Relaxed structures from a DFT study of F on C's site at the C core of the 90° Shockley partial in SiC (F-43m)

They can include metastable forms and reference structures, such as a clean host or a free molecule. Learned potentials proposed many of the starting structures, and made any amorphous part.

The defect in the perfect supercell (C287FSi288, charge +3), relaxed in r2SCAN:
576
Lattice="16.0065 -15.0911 0 16.0065 15.0911 0 0 0 12.3218" pbc="T T T"
C 16.009 -13.201 0.001
Si 17.792 -12.572 0.001
C 12.449 -10.688 0.001
C 17.786 -10.688 0.001
Si 14.23 -10.055 0.002
Si 19.563 -10.063 0.002
C 8.892 -8.174 0.001
C 14.228 -8.173 0.001
C 19.563 -8.173 0.001
Si 21.334 -7.553 0.006
Si 10.671 -7.543 0.001
Si 16.005 -7.544 0.001
C 10.671 -5.66 0.001
C 16.006 -5.659 0.001
C 21.344 -5.657 0
Si 7.115 -5.03 0.001
Si 12.448 -5.03 0.001
Si 17.779 -5.03 0.001
Si 23.108 -5.048 0.023
C 7.114 -3.145 0.001
C 12.449 -3.145 0.001
C 17.783 -3.143 0.001
C 28.446 -3.148 0.003
Si 3.566 -2.514 0.001
Si 8.893 -2.517 0.001
Si 14.225 -2.515 0.001
Si 19.549 -2.51 0
C 3.558 -0.628 0.001
C 8.893 -0.63 0.001
C 14.227 -0.629 0.001
C 19.56 -0.627 0.002
C 30.241 -0.623 0.002
Si 0.02 0.011 0.003
Si 5.34 -0.002 0.001
Si 10.671 -0.005 0.001
Si 16.001 0.001 0.001
Si 21.324 0.013 0.004
Si 26.691 0.019 0.023
C 5.335 1.885 0.001
C 10.671 1.884 0.001
C 16.005 1.887 0.001
C 21.34 1.89 0.002
C 26.677 1.885 0
Si 7.114 2.506 0.001
Si 12.449 2.507 0.001
Si 17.78 2.518 0.001
Si 23.111 2.527 0
Si 28.46 2.528 0.006
C 7.112 4.399 0.001
C 12.45 4.399 0.002
C 17.783 4.403 0.001
C 23.12 4.403 0
Si 8.89 5.008 0.003
Si 14.23 5.023 0.001
Si 19.561 5.034 0.001
Si 24.898 5.036 0.001
C 8.89 6.91 0.002
C 14.228 6.916 0.001
C 19.562 6.918 0.001
Si 10.675 7.49 0.009
Si 16.012 7.542 0.001
Si 21.342 7.548 0.001
C 10.672 9.443 0.004
C 16.007 9.433 0.001
C 21.341 9.432 0.001
Si 17.793 10.06 0.001
C 17.787 11.948 0.001
Si 14.283 12.591 0.009
Si 24.727 -2.393 0.275
Si 15.124 -12.568 1.543
C 15.118 -10.688 1.541
C 20.452 -10.69 1.541
Si 11.561 -10.054 1.542
Si 16.897 -10.059 1.542
C 11.56 -8.173 1.541
C 16.895 -8.173 1.541
C 22.229 -8.176 1.541
Si 8.003 -7.543 1.541
Si 13.338 -7.543 1.541
Si 18.67 -7.547 1.542
C 8.003 -5.659 1.541
C 13.339 -5.659 1.541
C 18.673 -5.659 1.541
C 24.006 -5.663 1.545
Si 9.782 -5.03 1.541
Si 15.114 -5.03 1.541
Si 20.442 -5.035 1.545
C 4.447 -3.144 1.541
C 9.782 -3.145 1.541
C 15.116 -3.144 1.541
C 20.442 -3.146 1.541
C 25.794 -3.147 1.533
Si 6.228 -2.516 1.541
Si 11.559 -2.517 1.541
Si 16.889 -2.514 1.541
C 0.892 -0.627 1.542
C 6.225 -0.63 1.541
C 11.56 -0.63 1.541
C 16.893 -0.628 1.542
C 22.225 -0.624 1.545
C 27.569 -0.623 1.545
Si 2.676 0.002 1.542
Si 8.005 -0.004 1.541
Si 13.337 -0.003 1.541
Si 18.664 0.005 1.543
Si 29.359 0.015 1.549
C 2.669 1.887 1.541
C 8.003 1.885 1.541
C 13.338 1.886 1.542
C 18.672 1.888 1.542
C 24.009 1.897 1.541
C 29.347 1.89 1.541
Si 4.449 2.513 1.542
Si 9.782 2.505 1.542
Si 15.115 2.513 1.542
Si 20.445 2.523 1.543
Si 25.79 2.528 1.545
C 9.782 4.399 1.542
C 15.116 4.402 1.541
C 20.451 4.404 1.541
C 25.788 4.403 1.54
Si 6.222 5.022 1.543
Si 11.561 5.015 1.543
Si 16.895 5.03 1.541
Si 22.228 5.036 1.541
C 11.562 6.917 1.546
C 16.895 6.918 1.541
C 22.231 6.918 1.541
Si 7.995 7.529 1.549
Si 13.346 7.539 1.541
Si 18.676 7.546 1.541
C 13.334 9.436 1.536
C 18.674 9.433 1.541
Si 15.126 10.056 1.541
Si 20.456 10.061 1.541
C 15.118 11.946 1.546
Si 16.911 12.58 1.542
Si 25.768 -5.047 1.555
Si 22.188 -2.502 1.577
Si 27.576 -2.489 1.555
Si 23.984 0.037 1.577
C 16.007 -13.203 3.081
Si 17.789 -12.574 3.082
C 12.45 -10.688 3.081
C 17.785 -10.689 3.081
Si 14.23 -10.056 3.082
Si 19.562 -10.063 3.082
C 8.892 -8.174 3.081
C 14.228 -8.173 3.081
C 19.562 -8.174 3.081
Si 21.335 -7.552 3.084
Si 10.671 -7.542 3.081
Si 16.005 -7.544 3.082
C 10.671 -5.659 3.081
C 16.006 -5.659 3.081
C 21.339 -5.659 3.082
Si 7.115 -5.03 3.081
Si 12.449 -5.03 3.081
Si 17.779 -5.031 3.082
Si 23.107 -5.037 3.091
C 7.114 -3.145 3.081
C 12.449 -3.144 3.081
C 17.782 -3.144 3.082
C 23.116 -3.143 3.086
C 28.452 -3.141 3.076
Si 3.563 -2.514 3.081
Si 8.894 -2.517 3.081
Si 14.225 -2.515 3.081
Si 19.548 -2.511 3.088
Si 24.878 -2.5 3.122
C 3.558 -0.629 3.081
C 8.893 -0.63 3.081
C 14.227 -0.629 3.081
C 19.559 -0.627 3.083
C 24.897 -0.624 3.086
C 30.236 -0.627 3.082
Si 0.009 0.006 3.083
Si 5.339 -0.002 3.081
Si 10.671 -0.004 3.081
Si 16.001 0.001 3.082
Si 21.325 0.012 3.091
Si 26.68 0.016 3.091
C 5.336 1.886 3.081
C 10.671 1.885 3.082
C 16.005 1.887 3.082
C 21.339 1.891 3.083
C 26.677 1.89 3.082
Si 7.114 2.509 3.082
Si 12.449 2.51 3.081
Si 17.78 2.518 3.082
Si 23.112 2.529 3.088
Si 28.46 2.525 3.084
C 7.113 4.4 3.081
C 12.449 4.402 3.082
C 17.784 4.403 3.081
C 23.12 4.405 3.081
Si 8.89 5.02 3.083
Si 14.229 5.027 3.081
Si 19.561 5.034 3.082
Si 24.898 5.037 3.082
C 8.891 6.915 3.082
C 14.226 6.92 3.081
C 19.562 6.918 3.081
Si 10.667 7.537 3.085
Si 16.01 7.544 3.081
Si 21.342 7.548 3.081
C 10.667 9.435 3.076
C 16.004 9.433 3.081
C 21.342 9.432 3.081
Si 12.451 10.06 3.081
Si 17.789 10.061 3.081
C 17.784 11.947 3.081
Si 14.235 12.583 3.085
Si 15.122 -12.57 4.622
C 15.117 -10.688 4.621
C 20.452 -10.69 4.621
Si 11.561 -10.054 4.622
Si 16.896 -10.059 4.622
C 11.56 -8.173 4.622
C 16.895 -8.174 4.622
C 22.23 -8.175 4.622
Si 8.003 -7.543 4.622
Si 13.338 -7.543 4.622
Si 18.67 -7.547 4.622
C 8.003 -5.659 4.621
C 13.339 -5.659 4.622
C 18.672 -5.659 4.622
C 24.008 -5.66 4.622
Si 9.782 -5.03 4.622
Si 15.114 -5.03 4.622
Si 20.442 -5.032 4.623
Si 25.782 -5.038 4.621
C 4.446 -3.144 4.621
C 9.782 -3.145 4.621
C 15.116 -3.144 4.622
C 20.448 -3.143 4.623
C 25.793 -3.146 4.623
Si 6.228 -2.516 4.621
Si 11.56 -2.517 4.622
Si 16.888 -2.514 4.623
Si 22.213 -2.509 4.628
Si 27.573 -2.506 4.621
C 0.89 -0.628 4.621
C 6.225 -0.629 4.621
C 11.56 -0.63 4.621
C 16.893 -0.628 4.622
C 22.228 -0.626 4.624
C 27.567 -0.626 4.622
Si 2.674 0.002 4.621
Si 8.005 -0.004 4.621
Si 13.337 -0.002 4.622
Si 18.664 0.005 4.623
Si 23.998 0.016 4.628
Si 29.352 0.01 4.622
C 2.668 1.887 4.621
C 8.003 1.885 4.621
C 13.338 1.887 4.621
C 18.672 1.888 4.622
C 24.008 1.891 4.623
C 29.346 1.889 4.622
Si 4.448 2.513 4.621
Si 9.781 2.508 4.621
Si 15.115 2.514 4.622
Si 20.445 2.523 4.623
Si 25.787 2.527 4.623
C 9.781 4.401 4.621
C 15.116 4.404 4.621
C 20.451 4.404 4.622
C 25.788 4.404 4.622
Si 6.222 5.024 4.622
Si 11.559 5.024 4.621
Si 16.895 5.03 4.621
Si 22.228 5.037 4.623
C 11.559 6.919 4.62
C 16.894 6.918 4.621
C 22.231 6.918 4.622
Si 7.997 7.536 4.622
Si 13.34 7.543 4.62
Si 18.676 7.546 4.621
C 13.334 9.436 4.62
C 18.673 9.433 4.621
Si 15.12 10.061 4.62
Si 20.455 10.061 4.621
C 15.115 11.948 4.62
Si 16.902 12.579 4.621
Si 24.884 -2.504 6.143
C 16.007 -13.203 6.161
Si 17.789 -12.574 6.161
C 12.45 -10.688 6.162
C 17.785 -10.689 6.162
Si 14.23 -10.056 6.161
Si 19.562 -10.063 6.161
C 8.892 -8.174 6.162
C 14.228 -8.173 6.162
C 19.562 -8.174 6.162
Si 21.336 -7.551 6.16
Si 10.671 -7.542 6.162
Si 16.005 -7.544 6.161
C 10.671 -5.659 6.162
C 16.006 -5.659 6.162
C 21.34 -5.66 6.162
Si 7.115 -5.03 6.161
Si 12.449 -5.03 6.162
Si 17.779 -5.03 6.162
Si 23.108 -5.036 6.155
C 7.114 -3.145 6.161
C 12.449 -3.144 6.162
C 17.783 -3.144 6.163
C 23.118 -3.144 6.163
C 28.454 -3.142 6.163
Si 3.563 -2.514 6.16
Si 8.893 -2.517 6.161
Si 14.225 -2.515 6.162
Si 19.55 -2.511 6.161
C 3.558 -0.629 6.161
C 8.893 -0.63 6.161
C 14.227 -0.629 6.162
C 19.56 -0.627 6.163
C 24.899 -0.626 6.163
C 30.236 -0.627 6.161
Si 0.009 0.006 6.16
Si 5.339 -0.002 6.161
Si 10.671 -0.004 6.161
Si 16.001 0.001 6.162
Si 21.328 0.01 6.161
Si 26.679 0.015 6.155
C 5.336 1.886 6.161
C 10.671 1.885 6.161
C 16.005 1.888 6.162
C 21.34 1.89 6.163
C 26.678 1.89 6.162
Si 7.114 2.51 6.161
Si 12.449 2.509 6.161
Si 17.78 2.518 6.162
Si 23.113 2.527 6.161
Si 28.459 2.525 6.16
C 7.114 4.4 6.161
C 12.449 4.402 6.159
C 17.783 4.403 6.162
C 23.12 4.404 6.163
Si 8.89 5.02 6.16
Si 14.229 5.027 6.16
Si 19.561 5.034 6.162
Si 24.898 5.037 6.162
C 8.892 6.915 6.161
C 14.226 6.919 6.16
C 19.562 6.918 6.161
Si 10.667 7.537 6.156
Si 16.01 7.544 6.16
Si 21.342 7.548 6.162
C 10.668 9.434 6.163
C 16.004 9.433 6.16
C 21.341 9.432 6.161
Si 12.451 10.06 6.159
Si 17.79 10.061 6.16
C 17.785 11.947 6.159
Si 14.235 12.583 6.156
Si 15.124 -12.568 7.7
C 15.118 -10.688 7.702
C 20.452 -10.69 7.702
Si 11.561 -10.054 7.701
Si 16.897 -10.058 7.701
C 11.56 -8.174 7.702
C 16.895 -8.173 7.702
C 22.229 -8.176 7.702
Si 8.003 -7.543 7.702
Si 13.338 -7.543 7.702
Si 18.67 -7.547 7.701
C 8.003 -5.659 7.702
C 13.339 -5.659 7.702
C 18.674 -5.659 7.703
C 24.007 -5.663 7.699
Si 9.782 -5.03 7.702
Si 15.114 -5.029 7.702
Si 20.443 -5.033 7.699
Si 25.771 -5.043 7.684
C 4.447 -3.144 7.701
C 9.782 -3.145 7.702
C 15.116 -3.144 7.702
C 20.448 -3.145 7.704
C 25.793 -3.147 7.709
Si 6.228 -2.516 7.701
Si 11.559 -2.517 7.702
Si 16.889 -2.514 7.702
Si 22.203 -2.506 7.684
Si 27.573 -2.493 7.684
C 0.892 -0.627 7.7
C 6.225 -0.63 7.702
C 11.56 -0.63 7.702
C 16.893 -0.628 7.702
C 22.228 -0.626 7.704
C 27.57 -0.624 7.699
Si 2.676 0.002 7.7
Si 8.005 -0.004 7.702
Si 13.336 -0.003 7.702
Si 18.665 0.005 7.702
Si 23.992 0.024 7.684
Si 29.357 0.014 7.694
C 2.669 1.887 7.701
C 8.003 1.885 7.702
C 13.338 1.886 7.701
C 18.672 1.888 7.703
C 24.009 1.892 7.704
C 29.347 1.89 7.702
Si 4.449 2.513 7.701
Si 9.782 2.506 7.701
Si 15.115 2.513 7.702
Si 20.445 2.522 7.702
Si 25.788 2.527 7.699
C 9.782 4.399 7.7
C 15.116 4.402 7.701
C 20.451 4.404 7.702
C 25.788 4.403 7.703
Si 6.222 5.022 7.7
Si 11.561 5.014 7.698
Si 16.895 5.03 7.701
Si 22.228 5.036 7.702
C 11.563 6.914 7.693
C 16.895 6.918 7.701
C 22.23 6.918 7.702
Si 7.995 7.53 7.694
Si 13.346 7.539 7.699
Si 18.676 7.546 7.701
C 13.335 9.435 7.703
C 18.674 9.433 7.701
Si 15.127 10.056 7.699
Si 20.456 10.061 7.701
C 15.121 11.946 7.693
Si 16.912 12.58 7.698
Si 24.798 -2.444 9.079
C 16.009 -13.201 9.242
Si 17.792 -12.572 9.241
C 12.449 -10.688 9.242
C 17.786 -10.688 9.242
Si 14.23 -10.055 9.241
Si 19.563 -10.063 9.241
C 8.892 -8.175 9.242
C 14.228 -8.173 9.242
C 19.563 -8.173 9.242
Si 21.334 -7.552 9.237
Si 10.671 -7.543 9.242
Si 16.005 -7.544 9.242
C 10.671 -5.659 9.242
C 16.007 -5.658 9.243
C 21.344 -5.658 9.243
Si 7.115 -5.03 9.242
Si 12.448 -5.03 9.242
Si 17.78 -5.03 9.242
Si 23.107 -5.043 9.22
C 7.114 -3.145 9.242
C 12.449 -3.145 9.242
C 17.784 -3.143 9.243
C 28.457 -3.148 9.232
Si 3.565 -2.514 9.241
Si 8.893 -2.517 9.242
Si 14.225 -2.516 9.242
Si 19.551 -2.51 9.242
C 3.559 -0.628 9.242
C 8.893 -0.63 9.242
C 14.227 -0.629 9.242
C 19.56 -0.627 9.243
C 30.241 -0.624 9.24
Si 0.02 0.011 9.239
Si 5.34 -0.002 9.242
Si 10.671 -0.005 9.242
Si 16.001 0.001 9.242
Si 21.325 0.012 9.239
Si 26.685 0.018 9.22
C 5.335 1.885 9.242
C 10.671 1.884 9.242
C 16.005 1.887 9.242
C 21.34 1.889 9.243
C 26.677 1.885 9.243
Si 7.114 2.506 9.241
Si 12.449 2.507 9.241
Si 17.78 2.518 9.242
Si 23.112 2.526 9.242
Si 28.46 2.527 9.237
C 7.112 4.399 9.242
C 12.45 4.399 9.24
C 17.783 4.403 9.242
C 23.12 4.403 9.243
Si 8.89 5.008 9.239
Si 14.23 5.023 9.241
Si 19.561 5.034 9.242
Si 24.898 5.036 9.242
C 8.891 6.909 9.24
C 14.228 6.916 9.24
C 19.562 6.918 9.242
Si 10.677 7.489 9.228
Si 16.012 7.542 9.241
Si 21.342 7.548 9.242
C 10.676 9.433 9.232
C 16.007 9.433 9.24
C 21.341 9.432 9.242
Si 12.475 10.044 9.246
Si 17.793 10.061 9.241
C 17.787 11.948 9.24
Si 14.284 12.589 9.228
C 23.12 -3.147 9.25
C 24.902 -0.627 9.25
F 25.671 -3.06 10.601
Si 15.13 -12.564 10.782
C 15.118 -10.686 10.782
C 20.451 -10.69 10.782
Si 11.561 -10.055 10.782
Si 16.898 -10.057 10.782
C 11.56 -8.174 10.782
C 16.896 -8.172 10.782
C 22.222 -8.178 10.782
Si 8.003 -7.543 10.782
Si 13.338 -7.543 10.782
Si 18.671 -7.546 10.782
C 8.003 -5.66 10.782
C 13.338 -5.659 10.782
C 18.676 -5.657 10.783
C 23.998 -5.659 10.782
Si 25.783 -5.386 10.775
Si 9.782 -5.03 10.782
Si 15.114 -5.03 10.782
Si 20.445 -5.031 10.782
C 4.447 -3.144 10.782
C 9.781 -3.145 10.782
C 15.116 -3.144 10.783
C 20.454 -3.142 10.783
Si 6.228 -2.516 10.782
Si 11.559 -2.517 10.782
Si 16.888 -2.513 10.783
Si 22.206 -2.495 10.778
Si 27.901 -2.39 10.775
C 0.893 -0.627 10.782
C 6.225 -0.63 10.782
C 11.56 -0.63 10.782
C 16.894 -0.628 10.783
C 22.226 -0.624 10.784
C 27.564 -0.616 10.782
Si 2.678 0.003 10.782
Si 8.005 -0.005 10.782
Si 13.336 -0.003 10.783
Si 18.664 0.005 10.783
Si 23.982 0.018 10.778
Si 29.393 0.037 10.781
C 2.669 1.888 10.782
C 8.003 1.884 10.782
C 13.338 1.886 10.782
C 18.672 1.888 10.783
C 24.009 1.886 10.783
C 29.346 1.898 10.782
Si 4.449 2.512 10.782
Si 9.782 2.504 10.782
Si 15.115 2.513 10.782
Si 20.445 2.522 10.783
Si 25.787 2.524 10.782
C 9.781 4.397 10.782
C 15.116 4.402 10.782
C 20.451 4.404 10.783
C 25.788 4.4 10.783
Si 6.22 5.015 10.782
Si 11.563 5.008 10.782
Si 16.896 5.029 10.782
Si 22.228 5.036 10.782
C 11.562 6.911 10.781
C 16.895 6.918 10.782
C 22.23 6.918 10.782
Si 7.985 7.489 10.782
Si 13.35 7.53 10.781
Si 18.677 7.546 10.782
C 13.343 9.429 10.781
C 18.674 9.433 10.782
Si 15.136 10.055 10.781
Si 20.457 10.061 10.782
C 15.124 11.948 10.781
Si 16.918 12.581 10.782
C 23.11 -3.149 12.319
C 24.901 -0.617 12.319
Si 12.473 10.044 12.314
